monoclinic Br1 Cl1 I1 Y1 (C2) by HSE06+D3 => highest Gamma-point phonon wavenumber of the calculated cell 258.2 cm-1, mixing enthalpy with respect to C2/m YClBr2 and C2/m YClI2 2.396 meV/atom
V2Ni (C2/m) by SevenNet-0 (machine-learned potential) => highest Gamma-point phonon wavenumber of the calculated cell 212.7 cm-1